Crystal	Symmetry	System	Functional	Remark	Result
polar orthorhombic (Pca21) ZrO2 with Sr on 3.12% of the cation sites and compensating vacancies on 1.56% of the O sites	-	(001) film at -2% biaxial strain, one quasi-random Zr31SrO63 cell	r²SCAN+rVV10	-	Bader charge of Sr (average) 1.59 e; Bader charge of Zr (average) 2.68 e; Bader charge of O (average) -1.34 e
polar Pca2₁ phase of ZrO2 with 3.12 cat.% Ba and compensating vacancies on 1.56% of O sites	-	lattice-matched to the polar phase's (111) plane under +3% biaxial strain, own minimum-energy orientation, cation disorder from a single Zr31BaO63 SQS	r²SCAN+rVV10	not checked against measurements	smallest of the three pseudocubic lattice parameters 5.128 angstrom; intermediate edge length of the pseudocubic cell 5.157 angstrom; largest pseudocubic lattice parameter 5.361 angstrom
the reaction CH3CHCH2* → CH3CHCH* + H* on N/Ti-terminated TiN(100)	-	-	rev-vdW-DF2	not checked against measurements	reaction energy with each species adsorbed separately 1.08 eV
reactant complex of the gas-phase abstraction Ru(PhEt)(chd) + H → Ru(cyclo[C(CHCH3)CHCHCHCHCH])(chd) + H2	-	doublet; PhEt: ethylbenzene, chd: 1,3-cyclohexadiene	PW6B95-D3(BJ)//ωB97X-D3(BJ)	not checked against measurements	H(298 K) − ΣH(free reactants, 298 K) -68.7 kJ/mol
Mo monomer on bare GaN(10-10)	-	-	transition-state theory on rev-vdW-DF2 with r²SCAN+rVV10's prefactor	the same calculation in r2SCAN+rVV10 missed its lab check on barriers; the adatom is metastable, as it's lower once it enters or rearranges the surface; assumes that the spin changes freely along the path	hopping rate per path in the second easiest direction at 25 °C 3.3e-26 s⁻¹; hopping rate per path in the second easiest direction at 100 °C 2.3e-18 s⁻¹; hopping rate per path in the second easiest direction at 250 °C 2e-09 s⁻¹; hopping rate per path in the second easiest direction at 400 °C 0.00018 s⁻¹
ZrSi2 (zirconium disilicide)	Cmcm	point defect C_{i}	RPBE + defect scattering theory	not checked against measurements	average residual resistivity per at.% over crystal directions, dilute limit 41.2 μΩ cm per at.%
amorphous Al2O3	-	one Kr atom, at one cell's lowest site, centred 2.33 Å from the nearest atom of the undisturbed glass, closest contact Kr to Al 2.75 Å, at rest	r²SCAN+rVV10	a learned potential made the glass	highest harmonic frequency of the guest (host atoms fixed) 160 1/cm; harmonic vibrational frequency of the guest's 2nd highest mode with the glass atoms frozen 140 1/cm; rigid-host harmonic frequency ω of guest mode 3 (in descending order of frequency) 100 1/cm
gaseous BHF2	-	10 Pa partial pressure, N2 buffer gas at 100 Pa	unimolecular rate theory on ωB97M-V//PBE0-D3(BJ)	this method missed its lab check on main-group rates	lg(k/s⁻¹) at 100 °C, total for one-step unimolecular decomposition -46.3; lg(k/s⁻¹) at 200 °C, total for one-step unimolecular decomposition -34.0; lg(k/s⁻¹) at 300 °C, total for one-step unimolecular decomposition -26.1; lg(k/s⁻¹) at 400 °C, total for one-step unimolecular decomposition -20.5
α-cristobalite SiO2(101) with 4.9 single silanols per nm²	-	etch step (*NH)(*O)2SiF + HF(g) → (*NH)(*O)SiF2 + *OH (HF breaking the Si-O back bond; NH in place of one of the site's O neighbours), 1.63 nm² cell	transition-state theory on HSE06-D3(BJ)//r²SCAN+rVV10 with a ωB97M-V cluster correction	r2SCAN+rVV10 missed its lab check on barriers	log10 of the reaction rate per free site in s⁻¹ from the gas phase at 1 Torr and 25 °C -13.7; log10 of the reaction rate per free site in s⁻¹ from the gas phase at 1 Torr and 250 °C -6.9; log10 of the reaction rate per free site in s⁻¹ from the gas phase at 1 Torr and 600 °C -3.2; log10 of the rate constant in s⁻¹ for reaction from the adsorbed state at 25 °C -13.6; log10 of the rate constant in s⁻¹ for reaction from the adsorbed state at 250 °C -2.6; log10 of the rate constant in s⁻¹ for reaction from the adsorbed state at 600 °C 3.2
reaction Ru(acac)2(CO)2* + O* → Ru(CH3C(O)CHC(CH2)O)(acac)(CO)2* + OH* on Ru(10-15)	-	acac: acetylacetonate	RPBE//rev-vdW-DF2	a lower path, on which other bonds change too, may exist	E_a relative to separately adsorbed reactants 1.68 eV
gaseous Rh(CO)2⁻	-	singlet, anion of: dicarbonylrhodium	ωB97X-D3(BJ)	-	zero-point vibrational energy 0.409 eV; harmonic wavenumber of the lowest-frequency vibration 74 1/cm; highest harmonic frequency 1987 1/cm
monoclinic gallium oxide	-	point defect Rh_{Ga}, global-minimum configuration found for each charge state	DFT (r2SCAN)	the supercell may bias an open shell's anisotropy; not checked against measurements	dΔE_f/dε for (001) in-plane biaxial strain (positive in tension), q = +2, ε_F = 0 at the VBM -24 meV/%; dE^f/dε under [100] uniaxial tension, charge state +2, E_F = E_V 18 meV/%